First-principles data

Crystal, Space group, Case, Functional, Result
TiSi2, P6222, "C40 structure, in shear on (0001) along [01-10], other stresses relaxed", RPBE, true (Cauchy) shear stress when sheared by 28% 12.3 GPa
CdTe, "F-43m, #216", "in shear on (001) along [110], other stresses relaxed", RPBE, true (Cauchy) shear stress when sheared by 1.4% 0.25 GPa; true (Cauchy) shear stress when sheared by 3.5% 0.62 GPa; true (Cauchy) shear stress when sheared by 7% 1.22 GPa; true (Cauchy) shear stress when sheared by 10.5% 1.79 GPa; true (Cauchy) shear stress when sheared by 14% 2.32 GPa; true (Cauchy) shear stress when sheared by 17.5% 2.79 GPa